Calculated properties

formula & space group & system & theory & depth of the deepest anion vacancy level from the nearest band edge (HSE06) [eV] \\
\hline
strontium zincate & #62 & V$_{O}$ defect & the study of a defect in HSE06 (with r²SCAN's lattice and size correction) & 1.57 \\